{"formula": "SrGe5Te6", "sg": "C2/m", "xc": "r2SCAN meta-GGA", "remark": "doubtful", "electron effective mass m* [mₑ]": 0.12}
{"formula": "InGaS3", "sg": "P61", "case": "+1% biaxial strain in the (0001) plane", "xc": "DFT (PBEsol)", "electron effective mass m* [mₑ]": 0.22}
{"formula": "monoclinic MgC2", "sg": "C2/m", "xc": "HSE06 hybrid DFT", "electron effective mass m* [mₑ]": 0.44}
{"formula": "orthorhombic Be2GeSiAs4", "sg": "Ama2", "xc": "r2SCAN meta-GGA", "remark": "doubtful", "electron effective mass m* [mₑ]": 0.19}
{"formula": "WTeO6", "sg": "Cmmm", "xc": "r2SCAN meta-GGA", "electron effective mass m* [mₑ]": 0.38}
{"formula": "hexagonal NaCaLuH6", "sg": "P-6", "xc": "BEEF-vdW", "electron effective mass m* [mₑ]": 1.10}
{"formula": "triclinic C16H11ClO", "sg": "P1", "case": "under biaxial strain of -0.5% in the (001) plane", "xc": "HSE06+D3(BJ)", "remark": "doubtful", "electron effective mass m* [mₑ]": 5.56}
{"formula": "rhombohedral Ge3Bi2Te6", "sg": "R-3m", "case": "[1-100]–[0001] shear strain: +5.4%", "xc": "vdW-DF3-opt2", "electron effective mass m* [mₑ]": 0.12}
{"formula": "Cd5Be2S6Se", "sg": "R3m", "xc": "r2SCAN meta-GGA", "electron effective mass m* [mₑ]": 0.21}
{"formula": "MgHg2Se3", "sg": "Cc", "xc": "revTPSS", "electron effective mass m* [mₑ]": 0.05}
{"formula": "rhombohedral As2S2Se", "sg": "R3m", "xc": "PBEsol+D3", "electron effective mass m* [mₑ]": 0.18}
{"formula": "orthorhombic K2MnS2", "sg": "Ibam", "case": "-0.75% uniaxial deformation along [100]", "xc": "DFT (PBEsol)", "electron effective mass m* [mₑ]": 3.94}
{"formula": "monoclinic P4Se2S3", "sg": "C2/c", "xc": "r2SCAN-L", "electron effective mass m* [mₑ]": 0.57}
{"formula": "orthorhombic MgHg3Se3Te", "sg": "Amm2", "xc": "HSEsol", "electron effective mass m* [mₑ]": 0.04}
{"formula": "triclinic C26H26S2", "sg": "P-1", "case": "external pressure of 3 GPa", "xc": "optB88-vdW", "remark": "doubtful", "electron effective mass m* [mₑ]": 2.43}
{"formula": "monoclinic AuPO2", "sg": "Pm", "xc": "r2SCAN+rVV10", "remark": "doubtful: the gap is so narrow that the bands may be inverted", "electron effective mass m* [mₑ]": 0.79}
{"formula": "orthorhombic Ba2SrCaP2O", "sg": "Cmme", "xc": "DFT (PBEsol)", "electron effective mass m* [mₑ]": 0.17}
{"formula": "trigonal NaAgBaMnV2O8", "sg": "P3m1", "xc": "rMS-RPBEl", "electron effective mass m* [mₑ]": 0.80}
{"formula": "monoclinic GaAlN2", "sg": "C2/m", "xc": "DFT (PBEsol)", "electron effective mass m* [mₑ]": 0.32}
{"formula": "orthorhombic ZrS3", "sg": "Cmcm", "xc": "GFN1-xTB (tight binding)", "remark": "doubtful: it relaxed to a cell whose proportions differ from the given one's by over 8%", "electron effective mass m* [mₑ]": 0.58}
{"formula": "tetragonal KAlSiO4", "sg": "I-4", "case": "(001) plane strained biaxially by -1.5%, remaining dimensions unchanged", "xc": "DFT (PBEsol)", "electron effective mass m* [mₑ]": 0.50}
{"formula": "triclinic C8H7ClO2Ru", "sg": "P-1", "case": "(001) plane strained biaxially by +3%, remaining dimensions unchanged", "xc": "HSE06+D3(BJ)", "electron effective mass m* [mₑ]": 2.76}
{"formula": "monoclinic Ba2YInAg2S2Se4", "sg": "C2/m", "case": "+0.75% uniaxial deformation along [100]", "xc": "DFT (PBEsol)", "electron effective mass m* [mₑ]": 0.19}
{"formula": "ICl3", "sg": "P-1", "xc": "rev-vdW-DF2", "remark": "doubtful", "electron effective mass m* [mₑ]": 0.57}